formula	case	method	remark	share of the named motion in the band [%]
OH-terminated amorphous SiO2 (4.1 OH nm⁻²)	band of the symmetric Si-Cl stretch of Cl bonded to Si (mixed with the skeletal bend at Si bonded to C, two Cl and O; one mode per cell) at the reacting site after the step O-H* + Si(nPr)Cl3 → O-Si(nPr)Cl2* + HCl, in-plane cell area of 1.5 nm²	r2SCAN+rVV10	one small patch, and a learned potential made the glass; the product may have lower forms; less sure, as it couples to atoms that were held	47